Simulation summary

According to DFT (PBEsol), WNb2Si2 in No. 127 has an elastic stiffness c33 of 311.6 GPa, an elastic stiffness c44 of 157.1 GPa, a Voigt-Reuss-Hill Poisson ratio ν_VRH of 0.257, a longitudinal acoustic velocity (polycrystalline average) of 6.554 km s⁻¹, a S-wave velocity of the polycrystalline material of 3.750 km s⁻¹ and a θD^el of 502.3 K. According to optB88-vdW, RbClF6 in No. 166 has an elastic stiffness c33 of 72.56 GPa, an elastic stiffness c44 of 10.16 GPa, a Voigt-Reuss-Hill Poisson ratio ν_VRH of 0.302, a longitudinal acoustic velocity (polycrystalline average) of 4.331 km s⁻¹, a S-wave velocity of the polycrystalline material of 2.309 km s⁻¹ and a θD^el of 309.2 K. At the DFT (PBEsol) level, Ta2NbSi2 in No. 127 shows an elastic stiffness c33 of 311.9 GPa, an elastic stiffness c44 of 148.3 GPa, a largest normal-mode wavenumber at the simulation cell's Brillouin-zone center of 471.9 cm⁻¹, a ΔH_mix relative to Nb3Si2 (P4/mbm) and Ta3Si2 (P4/mbm) of 15.95 meV per atom, a Voigt-Reuss-Hill Poisson ratio ν_VRH of 0.260 and a longitudinal acoustic velocity (polycrystalline average) of 5.910 km s⁻¹. At the hybrid DFT (HSE06) level, YZrCu2Ga2 in No. 187 shows an elastic stiffness c33 of 128.9 GPa, an elastic stiffness c44 of 57.11 GPa, a Voigt-Reuss-Hill Poisson ratio ν_VRH of 0.242, a longitudinal acoustic velocity (polycrystalline average) of 5.103 km s⁻¹, a S-wave velocity of the polycrystalline material of 2.976 km s⁻¹ and a θD^el of 374.1 K. At the DFT (PBEsol) level, HfRuRh2B in No. 123 shows an elastic stiffness c33 of 484.7 GPa, an elastic stiffness c44 of 116.2 GPa, a polarization-averaged intraband plasma energy of 3.624 eV, a Drude plasma frequency for light polarized in the basal plane of 3.198 eV, an intraband plasma energy for polarisation parallel to the c axis of 4.354 eV and a direction-averaged ρλ of 13.19 10⁻¹⁶ Ω m². At the DFT (PBEsol) level, ScNiGe in No. 189 shows an elastic stiffness c33 of 224.8 GPa, an elastic stiffness c44 of 92.66 GPa, a Voigt-Reuss-Hill Poisson ratio ν_VRH of 0.266, a longitudinal acoustic velocity (polycrystalline average) of 6.035 km s⁻¹, a S-wave velocity of the polycrystalline material of 3.408 km s⁻¹ and a θD^el of 457.9 K. At the DFT (PBEsol) level, MoPd6Zn in No. 123 shows an elastic stiffness c33 of 277.9 GPa, an elastic stiffness c44 of 113.3 GPa, a Voigt-Reuss-Hill Poisson ratio ν_VRH of 0.312, a longitudinal acoustic velocity (polycrystalline average) of 5.315 km s⁻¹, a S-wave velocity of the polycrystalline material of 2.777 km s⁻¹ and a θD^el of 380.3 K. According to DFT (PBEsol), BaAlSnH in No. 156 has an elastic stiffness c33 of 49.31 GPa, an elastic stiffness c44 of 36.02 GPa, a Voigt-Reuss-Hill Poisson ratio ν_VRH of 0.190, a longitudinal acoustic velocity (polycrystalline average) of 4.184 km s⁻¹, a S-wave velocity of the polycrystalline material of 2.588 km s⁻¹ and a θD^el of 297.1 K. At the DFT (PBEsol) level, Zr3MoC2N2 in No. 187 shows an elastic stiffness c33 of 550.0 GPa, an elastic stiffness c44 of 120.3 GPa, a Voigt-Reuss-Hill Poisson ratio ν_VRH of 0.271, a longitudinal acoustic velocity (polycrystalline average) of 7.928 km s⁻¹, a S-wave velocity of the polycrystalline material of 4.443 km s⁻¹ and a θD^el of 652.7 K. At the DFT (PBEsol) level, Ag2InAlO4 in No. 164 shows an elastic stiffness c33 of 407.8 GPa, an elastic stiffness c44 of 13.35 GPa and a Voigt-Reuss-Hill Poisson ratio ν_VRH of 0.372. According to DFT (PBEsol), Ti2Si3C5 in No. 119 has an elastic stiffness c33 of 326.6 GPa, an elastic stiffness c44 of 70.67 GPa, a Voigt-Reuss-Hill Poisson ratio ν_VRH of 0.314, a longitudinal acoustic velocity (polycrystalline average) of 9.385 km s⁻¹, a S-wave velocity of the polycrystalline material of 4.883 km s⁻¹ and a θD^el of 724.5 K. According to DFT (PBEsol), Zr3IrAu2Zn3 in No. 189 has an elastic stiffness c33 of 146.4 GPa, an elastic stiffness c44 of 62.20 GPa, a Voigt-Reuss-Hill Poisson ratio ν_VRH of 0.336, a longitudinal acoustic velocity (polycrystalline average) of 4.377 km s⁻¹, a S-wave velocity of the polycrystalline material of 2.175 km s⁻¹ and a θD^el of 282.2 K.